wurtzite AlN (space group P63mc), Cr on Al's site, charge -1, spin 2, about C3v symmetry, nucleus: Al with 4 N at 1.88 to 1.90 Å, 5.36 Å from the atom with the most spin, mean of 6 alike / r²SCAN on HSE06 geometries (remark: the isotropic part lacks core polarization) / isotropic ²⁷Al hyperfine coupling a 0.47 MHz / axial ²⁷Al hyperfine coupling b (A∥ = a + 2b) 0.14 MHz
monoclinic ZrO2 (space group P21/c), complex of an Al dopant on a Zr site and a N dopant on an O site (AlZr–NO), charge -1, spin 1/2, on the O site with 3 Zr at a mean 2.09 Å, about C1 symmetry, nucleus: Al with 5 O at 1.86 to 2.10 Å and 1 N at 2.00 Å, part of the defect, 2.0 Å from the atom with the most spin / PBEsol on HSE06 geometries (remark: this charge is never the stable one; the isotropic part lacks core polarization) / isotropic ²⁷Al hyperfine coupling a -31.7 MHz / axial ²⁷Al hyperfine coupling b (A∥ = a + 2b) 0.69 MHz